Q: What does r2SCAN+rVV10 give for α-quartz SiO2(10-10) with 7.6 vicinal silanols per nm², after replacing 5.3 OH per nm² by F (1.31 nm² cell)?
A: The ΔE_vac vs. the unmodified surface (referenced to the potential deep in the slab) is 0.45 eV.

Q: What does RPBE//r2SCAN+rVV10 give for initially clean m-WO3(001) with an adsorbed HBr density of 0.9 × 10¹⁴ cm⁻² (1.08 nm^2 surface supercell)?
A: The ΔE_vac vs. the unmodified surface (referenced to the potential deep in the slab) is 0.19 eV.

Task: estimate the r2SCAN+rVV10 result for SrO-terminated tetragonal SrTiO3(001), initially bare, with 2.5 O per nm² each replaced by 2 F (1.21 nm^2 surface supercell).
Answer: ΔE_vac vs. the unmodified surface (referenced to the potential deep in the slab) 1.90 eV

Q: What does r2SCAN+rVV10 give for clean Si0.5Ge0.5(100)-p(2×2) with asymmetric dimers after uptake of 4.9 H/nm² (1.23 nm^2 surface supercell) (remark: one random arrangement of the alloy; this method missed its lab check on level shifts)?
A: The ΔE_vac vs. the unmodified surface (referenced to the potential deep in the slab) is -0.23 eV.

Task: estimate the RPBE//r2SCAN+rVV10 result for 0.7 nm⁻² HCl adsorbed on β-Si3N4(0001) with 6.0 nm⁻² OH and 6.0 nm⁻² NH (1.50 nm^2 surface supercell) (remark: the starting surface has a lower form).
Answer: ΔE_vac vs. the unmodified surface (referenced to the potential deep in the slab) 0.44 eV

Q: What does RPBE//r2SCAN+rVV10 give for H-terminated 4H-SiC(000-1) (one H per top C) with 9.2 H per nm² replaced by F (0.98 nm^2 surface supercell) (remark: a rebuilt layer, which a real surface needn't reach; on the hexagonally stacked one of this polytype's two terraces; r2SCAN+rVV10 missed its lab check on level shifts; this coverage is unstable against its neighbours, or a lower structure was missed)?
A: The ΔE_vac vs. the unmodified surface (referenced to the potential deep in the slab) is 3.61 eV.

Q: What does rev-vdW-DF2//r2SCAN+rVV10 give for initially bare hexagonal La2O3(0001), after replacing 0.8 O per nm² by 2 F each (1.20 nm² cell)?
A: The ΔE_vac vs. the unmodified surface (referenced to the potential deep in the slab) is 0.03 eV.

Task: estimate the HSE06//r2SCAN+rVV10 result for a rearranged form of fluorinated α-Al2O3(1-102), with terminal F and bridging F, after adsorbing 6.6 HF per nm² (1.22 nm^2 surface supercell) (remark: a rebuilt layer, which a real surface needn't reach).
Answer: ΔE_vac vs. the unmodified surface (referenced to the potential deep in the slab) -0.48 eV

Q: What does rev-vdW-DF2//r2SCAN+rVV10 give for a Ge(100)-(2×1) slab with one H per dimer atom, after 0.8 HCl molecules per nm² are adsorbed (1.28 nm^2 surface supercell) (remark: a rebuilt layer, which a real surface needn't reach; r2SCAN+rVV10 missed its lab check on level shifts)?
A: The ΔE_vac vs. the unmodified surface (referenced to the potential deep in the slab) is 0.29 eV.

Q: What does r2SCAN+rVV10 give for Br adsorbed on clean Si(111)-2×2 (adatom and rest-atom structure), 5.2 atoms/nm² (1.53 nm^2 surface supercell) (remark: a rebuilt layer, which a real surface needn't reach; this method missed its lab check on level shifts)?
A: The ΔE_vac vs. the unmodified surface (referenced to the potential deep in the slab) is 0.46 eV.

Task: estimate the RPBE//r2SCAN+rVV10 result for initially bare MgO(100), after adsorbing 8.5 HBr per nm² (1.41 nm² cell) (remark: a rebuilt layer, which a real surface needn't reach).
Answer: ΔE_vac vs. the unmodified surface (referenced to the potential deep in the slab) 2.14 eV

Q: What does RPBE//r2SCAN+rVV10 give for bare rutile SnO2(110) after adsorption of 6.2 H per nm² (1.29 nm^2 surface supercell) (remark: a rebuilt layer, which a real surface needn't reach; electrons probably enter the slab's conduction band, so it's sensitive to the cell and method; sensitive to the slab's thickness)?
A: The ΔE_vac vs. the unmodified surface (referenced to the potential deep in the slab) is -2.08 eV.

Q: What does HSE06//r2SCAN+rVV10 give for diamond(100)-(2×1), with one H on each dimer atom, after replacing 1.0 H per nm² by Cl (1.01 nm^2 surface supercell) (remark: r2SCAN+rVV10 missed its lab check on level shifts)?
A: The ΔE_vac vs. the unmodified surface (referenced to the potential deep in the slab) is 0.42 eV.

Q: What does RPBE//r2SCAN+rVV10 give for AlN(0001), with OH on three in four of the top Al atoms and H2O on the rest, after replacing 9.0 OH per nm² by Br (1.00 nm² cell) (remark: a rebuilt layer, which a real surface needn't reach; the polar slab has an unscreened field; the starting surface has a lower form)?
A: The ΔE_vac vs. the unmodified surface (referenced to the potential deep in the slab) is 1.79 eV.

Task: estimate the HSE06//r2SCAN+rVV10 result for bare m-ZrO2(001) + 2.8 HCl(ads)/nm² in a rearranged geometry (1.07 nm^2 surface supercell) (remark: a rebuilt layer, which a real surface needn't reach).
Answer: ΔE_vac vs. the unmodified surface (referenced to the potential deep in the slab) 0.02 eV

Q: What does r2SCAN+rVV10 give for GaN(10-10) with 1.0 × 10¹⁴ NH2 cm⁻² replaced by Br, starting from one NH2 per top Ga and one H per top N (0.99 nm^2 surface supercell)?
A: The ΔE_vac vs. the unmodified surface (referenced to the potential deep in the slab) is 0.44 eV.

Task: estimate the rev-vdW-DF2//r2SCAN+rVV10 result for HBr-adsorbed anatase TiO2(001) (0.8 HBr/nm², initially bare) (1.28 nm^2 surface supercell) (remark: a rebuilt layer, which a real surface needn't reach; the starting surface has a lower form).
Answer: ΔE_vac vs. the unmodified surface (referenced to the potential deep in the slab) 0.52 eV

Q: What does HSE06//r2SCAN+rVV10 give for GaAs(110) slab, initially bare, with Br surface coverage of 17.7 atoms per square nanometre (1.35 nm^2 surface supercell) (remark: a lower structure may exist; a rebuilt layer, which a real surface needn't reach; r2SCAN+rVV10 missed its lab check on level shifts)?
A: The ΔE_vac vs. the unmodified surface (referenced to the potential deep in the slab) is 0.64 eV.

Q: What does HSE06//r2SCAN+rVV10 give for the hydroxyl-covered (111) facet of bixbyite-structured Y2O3 carrying 3.1 bridged OH groups per square nanometer, after taking up 2.1 HCl per square nanometer (1.94 nm^2 surface supercell) (remark: a rebuilt layer, which a real surface needn't reach)?
A: The ΔE_vac vs. the unmodified surface (referenced to the potential deep in the slab) is 0.26 eV.

Q: What does r2SCAN+rVV10 give for initially bare rutile GeO2(110), after replacing 1.9 O per nm² by S (1.07 nm² cell) (remark: sensitive to the slab's thickness)?
A: The ΔE_vac vs. the unmodified surface (referenced to the potential deep in the slab) is -0.03 eV.